First-principles data

Formula, Symmetry, Method, Result
Sc4TiN4, I4/m, r2SCAN, volume-normalised absorption cross-section of a small spherical particle in water over 400–700 nm 20 μm²/μm³; volume-normalised absorption cross-section of a small spherical particle in water over 700–1350 nm 14 μm²/μm³
SrHfGeO5, C2/c, r2SCAN, dE_g/dP 31.8 meV/GPa; calculated bandgap volume deformation potential α_V -3.39 eV; calculated logarithmic volume derivative of the minimum direct bandgap -3.39 eV; bulk modulus B 106 GPa
AlCrS3, Cmc21, r2SCAN+rVV10, site-projected magnetic moment of Cr 2.76 μ_B
Ni3Pt, Imm2, r2SCAN, volume-normalised absorption cross-section of a small spherical particle in water over 400–700 nm 14 μm²/μm³; volume-normalised absorption cross-section of a small spherical particle in water over 700–1350 nm 3.3 μm²/μm³
MgIr2Ga3, Cmmm, r2SCAN, hyperbolic bandwidth 0.00 eV; interband ε_2 averaged over 800–2500 nm 14
Lu2Ni3B6, Cmmm, r2SCAN, CIELAB lightness 78; colour parameter a* 4; b* value 5; metric chroma C*_ab 6
Cs2NbTe3, Cmcm, HSE06, calculated bandgap energy 1.38 eV
hexagonal neodymium sesquioxide, -, r2SCAN, Nd 5d orbital occupancy per atom 1.3; band center ε_5d − E_VBM of occupied Nd states -2.04 eV; O 2p orbital occupancy per atom 4.9; band center ε_2p − E_VBM of occupied O states -1.39 eV
Au2RhIn, P4/mmm, HSE06, calculated bandgap energy 0.00 eV
C9H4S4, C2/c, r2SCAN+rVV10, C 2p orbital occupancy per atom 3.1; H 1s orbital occupancy per atom 0.7; band center ε_1s − E_VBM of occupied H states -6.03 eV; S 3p orbital occupancy per atom 4.0; band center ε_3p − E_VBM of occupied S states -3.71 eV
K5RhO4, Pmmn, r2SCAN, energy above the ground-state hull 23 meV/atom; cohesive energy E_c 3.33 eV atom⁻¹; theoretical density 3.36 g/cm³
WRh, P4/mmm, r2SCAN, V/N 14.6 A^3/atom
Mg2V3O8, C2/m, r2SCAN+U, ⟨q_Bader⟩(Mg) 1.78 e; ⟨q_Bader⟩(V) 2.19 e; ⟨q_Bader⟩(O) -1.27 e
C17H15NO4, P1, r2SCAN+rVV10, C 2p orbital occupancy per atom 2.8; band center ε_2p − E_VBM of occupied C states -4.18 eV; H 1s orbital occupancy per atom 0.7; band center ε_1s − E_VBM of occupied H states -5.17 eV; O 2p orbital occupancy per atom 4.5; band center ε_2p − E_VBM of occupied O states -3.27 eV
perovskite TlCrO3, -, r2SCAN+U, dE_g/dP 3.4 meV/GPa; calculated bandgap volume deformation potential α_V -0.67 eV; calculated logarithmic volume derivative of the minimum direct bandgap 0.85 eV; slope of ln(magnetic moment) vs. ln(volume) 0.24; bulk modulus B 196 GPa
thallium zinc phosphate (TlZnPO4), P21, r2SCAN, ⟨q_Bader⟩(Tl) 0.84 e; ⟨q_Bader⟩(Zn) 1.39 e; ⟨q_Bader⟩(P) 3.87 e; ⟨q_Bader⟩(O) -1.52 e